Se on Si's site with added H near the interface of SiO2 on Si(001), 3.7 Å into the Si from interface 1; TASK (remark: one site in one model; one charge is only metastable; the same calculation in HSE06 missed its lab check); E(+1/0) − E<sub>V</sub>, with E<sub>V</sub> of Si: 1.02 eV; E(0/-1) − E<sub>V</sub>, with E<sub>V</sub> of Si: 1.08 eV
interstitial O near the interface of HfO<sub>2</sub>/SiO<sub>2</sub> on Si(001), 0.8 Å into the Si from interface 1, the upper (001) face of Si against SiO2, bonded to 2 Si at charge 0, bonded to 2 Si at charge -2; r²SCAN (remark: one site in one model; one charge is only metastable; the defect moves or rebonds away from this site; not converged with the cell's size; its depth differs with its charge; the same calculation in HSE06 missed its lab check); E(0/-1) − E<sub>V</sub>, with E<sub>V</sub> of Si: 5.05 eV; E(-1/-2) − E<sub>V</sub>, with E<sub>V</sub> of Si: -3.66 eV
V_N near the Si<sub>2</sub>N<sub>2</sub>O/Si(001) interface, 0.2 Å into the Si from interface 1, at a site bonded to 3 Si; HISS (remark: one site in one model; the defect moves or rebonds away from this site; the same calculation in HSE06 missed its lab check); E(+1/0) − E<sub>V</sub>, with E<sub>V</sub> of Si: 0.81 eV
near-interfacial V_Si center in an Al<sub>2</sub>O<sub>3</sub>-on-Si(001) stack, 1.8 Å into the Si from interface 2, the lower (001) face of Si against Al2O3, at a site bonded to 4 Si; TASK (remark: one site in one model; a nearby site is lower; a lower state of another sort isn't counted; the defect moves or rebonds away from this site; includes a wider rearrangement of the stack; the carrier is trapped on other atoms nearby; the same calculation in HSE06 missed its lab check); E(0/-1) − E<sub>V</sub>, with E<sub>V</sub> of Si: 0.93 eV